Calculated properties

Crystal	Case	Theory	Remark	Core-level O 1s binding-energy shift (relative to its element's mean in the defect-free film) [eV]
amorphous In-Ga oxide (In:Ga = 1:1)	O atom (neighbours Ga at 2.00 Å (which has 5 O), In at 2.09 Å (5 O), In at 2.13 Å (6 O)), defect-free, quenched sample 7	r2SCAN ΔSCF	not checked against measurements; a learned potential made the glass	-0.44